Computed values

DFT-r2SCAN run on random zinc-blende Cd0.5Hg0.5Te alloy finished: mean Bader charge per Hg atom = 0.19 e, mean Bader charge per Cd atom = 0.61 e, mean Bader charge per Te atom = -0.40 e